{"compound": "monoclinic ordered Ga0.5Al0.5NO4", "space_group": "#5", "system": "+1.6% biaxial strain in the (001) plane", "method": "PBE+D3(BJ)", "calculated bandgap energy [eV]": 4.2}